DFT results

Within transition-state theory on optB88-vdW//r²SCAN+rVV10, Mo(C6H6)2 adsorbed on amorphous HfO2 with 6.7 OH/nm² (cell footprint 1.19 nm²) (remark: not checked against measurements; a structure isn't fully relaxed; one patch of a glass that a learned potential made) is found to have a Arrhenius activation energy of molecular desorption (250 °C) of 1.12 eV, a log10 of the rate constant of molecular desorption in s⁻¹ (150 °C) of 3.1, a log10 of the rate constant of molecular desorption in s⁻¹ (250 °C) of 5.7, a log10 of the rate constant of molecular desorption in s⁻¹ (350 °C) of 7.4 and a log10 of the rate constant of molecular desorption in s⁻¹ (450 °C) of 8.6. Within transition-state theory on r²SCAN+rVV10, CF3COOH adsorbed on methylated a-SiO2 (SiOCH model) with 2.8 Si-CH3 and 1.4 OH per nm² (cell footprint 1.45 nm²) (remark: not checked against measurements; one patch of a glass that a learned potential made; the slab may have a lower form) is found to have a Arrhenius activation energy of molecular desorption (250 °C) of 0.73 eV, a log10 of the prefactor of molecular desorption in s⁻¹ (250 °C) of 17.5, a log10 of the rate constant of molecular desorption in s⁻¹ (150 °C) of 8.8, a log10 of the rate constant of molecular desorption in s⁻¹ (250 °C) of 10.4, a log10 of the rate constant of molecular desorption in s⁻¹ (350 °C) of 11.6 and a log10 of the rate constant of molecular desorption in s⁻¹ (450 °C) of 12.4. Within transition-state theory on r²SCAN+rVV10, (cyclopentadienyl)tris(dimethylamido)hafnium adsorbed on a full inhibitor layer of benzotriazole (bound by benzotriazole → C6H5N3*; 2.0 per nm²) on bare W(110) slab (cell footprint 1.48 nm²) (remark: not checked against measurements; the adsorbed precursor has a lower state, perhaps behind a barrier; with estimated vibrations) is found to have a Arrhenius activation energy of molecular desorption (250 °C) of 1.14 eV, a log10 of the prefactor of molecular desorption in s⁻¹ (250 °C) of 19.1, a log10 of the rate constant of molecular desorption in s⁻¹ (150 °C) of 5.5, a log10 of the rate constant of molecular desorption in s⁻¹ (250 °C) of 8.1 and a log10 of the rate constant of molecular desorption in s⁻¹ (350 °C) of 9.9. Within transition-state theory on optB88-vdW//r²SCAN+rVV10, (benzene)(1,3-cyclohexadiene)ruthenium adsorbed on a full inhibitor layer of acetic acid (bound by AcOH + NH2* → C2H3O2* + NH3; 4.3 per nm²) on NH2/NH-terminated amorphous Si3N4 (4.3 NH2/nm², 4.3 NH/nm²) (cell footprint 1.16 nm²) (remark: not checked against measurements; one patch of a glass that a learned potential made; the slab has a lower form; with estimated vibrations) is found to have a Arrhenius activation energy of molecular desorption (250 °C) of 0.91 eV, a log10 of the rate constant of molecular desorption in s⁻¹ (150 °C) of 7.1, a log10 of the rate constant of molecular desorption in s⁻¹ (250 °C) of 9.2 and a log10 of the rate constant of molecular desorption in s⁻¹ (350 °C) of 10.6.